DFT results

r²SCAN gives CuSiP2 [No. 122] (-3.6% axial strain along [100] at fixed cross-section) (remark: doubtful) a strain energy per atom of 7.789 meV per atom. PET-OMat-S (machine-learned potential) predicts that TlLi2AsS4 [No. 121] (biaxially strained by +1.5% in the (100) plane) has a strain energy per atom of 1.172 meV per atom and a mean in-plane stress σ∥ (positive = tensile) of 0.519 GPa. PBEsol predicts that PtZrSi [No. 62] (+3.6% uniaxial strain parallel to [100]) has a strain energy per atom of 14.08 meV per atom and a stress along the uniaxial loading direction (positive for tension) of 7.575 GPa. SevenNet-0 (machine-learned potential) predicts that SnAuAs [No. 5] (remark: doubtful: it relaxed to a cell whose proportions differ from the given one's by over 8%) has an E_f of -0.1 eV/atom. GFN1-xTB (tight binding) gives In4N3P [No. 8] a V/N of 20 Å3/atom. SevenNet-l3i5 (machine-learned potential) predicts that NaAg3TiTe4 [P-43m] has a min. optical phonon freq. at Γ (imag. as negative) of 18.03 cm-1. PET-OMat-S (machine-learned potential) predicts that Co8Nb3Ti [No. 156] has a min. optical phonon freq. at Γ (imag. as negative) of 51.61 cm-1. TM gives Al3Sc9N2 [No. 164] (pressure: 4 GPa) a V/N of 18 Å3/atom. PET-OMat-S (machine-learned potential) predicts that MoAg2MgSe4 [No. 82] (remark: not the ground state) has a V/N of 27 Å3/atom. OFR2 gives CrAs2 [Cmc21] an E_f of -0.1 eV/atom. PET-OMat-S (machine-learned potential) gives Hf2CoNiSi2Ge2 [Pm] (Pm order with 50% unlike pairs) a V/N of 15 Å3/atom. r²SCAN predicts that Cu2ThAs2 [No. 164] (cell parameters taken from ThCu2P2) has a stiffness matrix element C11 of 246.5 GPa, a stiffness matrix element C12 of 110.8 GPa, a stiffness matrix element C13 of 109.1 GPa, a stiffness matrix element C33 of 253.1 GPa and a stiffness matrix element C44 of -35.01 GPa.